First-principles data

Within r2SCAN, the 189Os Mössbauer effect in La<sub>2</sub>OsAgC (P4/mmm) is found to have an osmium nuclear quadrupole coupling e²Qq of -65.09 mm/s, a zz component of the Os electric-field-gradient tensor in its principal axis system of -91.4 ×10²¹ V/m² and an asymmetry parameter η of the Os EFG tensor of 0.00. P-type carriers in ordered W<sub>0.75</sub>Mo<sub>0.25</sub>SeS (P3m1) was studied in r2SCAN + SOC (remark: The undoped crystal's own electrons and holes change the coefficient by 10 μV/K or more up to 10¹⁹ per cm³ at 900 K, and the second set's often at heavier doping and lower temperature too. Those values hang on the gap, and on giving electrons and holes the same relaxation time. r2SCAN usually makes a gap too narrow. HSE06 gives these bands a gap of 0.95 eV), where its max. power factor/τ (Seebeck magnitude ≥ 100 μV/K, T = 600 K) equals 8.8 ×10¹⁰ W/(m K² s). Within DD-RSH-CAM, antisite Ti on the Sr sublattice (Ti<sub>Sr</sub>) in Sr<sub>5</sub>Ti<sub>2</sub>N<sub>6</sub> (C2/c) (on the 8f position with (x, y, z) = (0.16, 0.38, 0.72)) (remark: further charges may be stable) is found to have a (+/0) level's depth below the conduction band minimum of 0.26 eV. seligmannite PbCuAsS<sub>3</sub> (geometry: r2SCAN) was studied in G0W0 from r2SCAN, plus r2SCAN's shift by spin-orbit coupling, where its calculated minimum vertical gap between the valence and conduction bands equals 1.37 eV. In experiments on PbCuAsS3 (Pmn21), the band gap is 1.33 eV (295 K). Cs3Tm3NpS8 (R-3m) was studied in r2SCAN+rVV10, where its size of the spin moment μ<sub>S</sub> per neptunium atom with spin-orbit interaction, neglecting 4f moments equals 2.77 Bohr magnetons. P-type carriers in SrCaLaSbO<sub>6</sub> (Pc) was studied in HSE06 + SOC (remark: The holes are so heavy that they may hop rather than move in bands, which the calculation assumes), where its (PF/τ)_max (900 K) equals 16 ×10¹⁰ W/(m K² s). Pt(111) on NiGe(111) (MnP structure) was studied in r2SCAN+rVV10 (remark: this method failed its lab check), where its equilibrium contact angle equals 53 degrees. A vacant O site (Va<sub>O</sub>) in cubic yttrium oxide was studied in DD-RSH-CAM, where its (2+/+) level relative to the valence band maximum equals 4.03 eV, its (2+/+) level's depth below the conduction band minimum equals 3.02 eV, its (+/0) level relative to the valence band maximum equals 5.22 eV, its (+/0) level's depth below the conduction band minimum equals 1.84 eV, its (0/-) level relative to the valence band maximum equals 6.44 eV and its (0/-) level's depth below the conduction band minimum equals 0.62 eV. The 193Ir Mössbauer effect in NiIrSbO<sub>6</sub> (P4<sub>2</sub>nm) was studied in r2SCAN, where its Ir Mössbauer ΔE<sub>Q</sub> equals 3.60 mm/s, its zz component of the Ir electric-field-gradient tensor in its principal axis system equals 23.1 ×10²¹ V/m² and its asymmetry parameter η of the Ir EFG tensor equals 0.25. Within r2SCAN, Zr3Ir2PdAl3 (P-62m) is found to have a zz component of the Ir electric-field-gradient tensor in its principal axis system of 44.7 ×10²¹ V/m² and an asymmetry parameter η of the Ir EFG tensor of 0.00. Fe<sub>2</sub>NiPt<sub>3</sub> (P4/mmm) was studied in r2SCAN, where its zz component of the Ni electric-field-gradient tensor in its principal axis system equals 0.38 ×10²¹ V/m², its size of the Ni NMR quadrupolar coupling C<sub>Q</sub> equals 1.48 MHz and its frequency of the uppermost Ni NQR line equals 0.738 MHz. WPt<sub>2</sub>Au (P4/mmm) was studied in r2SCAN, where its zz component of the W electric-field-gradient tensor in its principal axis system equals 3.91 ×10²¹ V/m², its zz component of the Pt electric-field-gradient tensor in its principal axis system equals 2.30 ×10²¹ V/m², its asymmetry parameter η of the Pt EFG tensor equals 0.00, its zz component of the Au electric-field-gradient tensor in its principal axis system equals 11.3 ×10²¹ V/m² and its asymmetry parameter η of the Au EFG tensor equals 0.00. Within r2SCAN+U, HgV<sub>2</sub>(P<sub>2</sub>O<sub>7</sub>)<sub>2</sub> (P-1) is found to have a zz component of the Hg electric-field-gradient tensor in its principal axis system of -47.3 ×10²¹ V/m², an asymmetry parameter η of the Hg EFG tensor of 0.45, a size of the Hg NMR quadrupolar coupling C<sub>Q</sub> of 442 MHz and a frequency of the uppermost Hg NQR line of 228 MHz. Within HSE06, the N-vacancy pair (N<sub>O</sub>–Va<sub>O</sub>) in alpha-quartz silica (P3<sub>2</sub>21) (remark: N_O–v_O(+1) is lower with its parts further apart; N_O–v_O(0) is lower with its parts further apart) is found to have a metastable (+/0) level relative to the valence band maximum of 3.87 eV and a metastable (+/0) level's depth below the conduction band minimum of 3.94 eV. HgZr2I4 (C2/m) was studied in r2SCAN+rVV10, where its zz component of the Hg electric-field-gradient tensor in its principal axis system equals 4.49 ×10²¹ V/m², its asymmetry parameter η of the Hg EFG tensor equals 0.16, its size of the Hg NMR quadrupolar coupling C<sub>Q</sub> equals 42.0 MHz and its frequency of the uppermost Hg NQR line equals 21.1 MHz. Within r2SCAN, BaAg<sub>2</sub>GeS<sub>4</sub> (I222) is found to have a Ge a-axis RMS displacement at 298 K of 0.092 Å, a √⟨u_b²⟩ of Ge at 298 K of 0.099 Å, a root-mean-square displacement of germanium along the c axis at 298 K of 0.102 Å, a S a-axis RMS displacement at 298 K of 0.106 Å, a √⟨u_b²⟩ of S at 298 K of 0.111 Å and a root-mean-square displacement of sulfur along the c axis at 298 K of 0.121 Å. Within r2SCAN, PtCuSb (Cmce) is found to have a zz component of the Pt electric-field-gradient tensor in its principal axis system of -15.9 ×10²¹ V/m² and an asymmetry parameter η of the Pt EFG tensor of 0.76. Within r2SCAN+rVV10, Pmmn Cu3Sn(001) on P-62m TaN(10-10) is found to have an interface separation energy of 2.51 J/m², a closest atomic contact across the interface of 2.24 Å and a CPD of 0.11 eV. Antisite Hf on the Na sublattice (Hf<sub>Na</sub>) in NaHf<sub>2</sub>(AsO<sub>4</sub>)<sub>3</sub> (R-3c) (at the chemical potential limit most favorable to the defect) was studied in r2SCAN with HSE06 band edges, where its defect formation energy at the valence band maximum (q = +1) equals 1.16 eV. Within r2SCAN, NiPt<sub>2</sub>Sn<sub>4</sub> (C2/m) is found to have a zz component of the Pt electric-field-gradient tensor in its principal axis system of -22.2 ×10²¹ V/m² and an asymmetry parameter η of the Pt EFG tensor of 0.01. Within r2SCAN, Ba<sub>6</sub>PdAu (P-31c) is found to have a zz component of the Ba electric-field-gradient tensor in its principal axis system of -7.57 ×10²¹ V/m², an asymmetry parameter η of the Ba EFG tensor of 0.30, a size of the Ba NMR quadrupolar coupling C<sub>Q</sub> of 43.2 MHz, a frequency of the uppermost Ba NQR line of 21.9 MHz, a zz component of the Pd electric-field-gradient tensor in its principal axis system of 0.49 ×10²¹ V/m² and an asymmetry parameter η of the Pd EFG tensor of 0.00. The 197Au Mössbauer effect in BaAu<sub>2</sub>Si<sub>2</sub> (Fddd) was studied in r2SCAN, where its Au Mössbauer ΔE<sub>Q</sub> equals 4.11 mm/s, its zz component of the Au electric-field-gradient tensor in its principal axis system equals 37.3 ×10²¹ V/m² and its asymmetry parameter η of the Au EFG tensor equals 0.49. The H interstitial (H<sub>i</sub>) in titanium pyroarsenate (C2/c) was studied in DD-RSH-CAM, where its (+/0) level's depth below the conduction band minimum equals 1.85 eV. The 197Au Mössbauer effect in CsKAuF<sub>6</sub> (Cm) was studied in r2SCAN, where its Au Mössbauer ΔE<sub>Q</sub> equals -2.67 mm/s, its zz component of the Au electric-field-gradient tensor in its principal axis system equals -25.2 ×10²¹ V/m² and its asymmetry parameter η of the Au EFG tensor equals 0.08.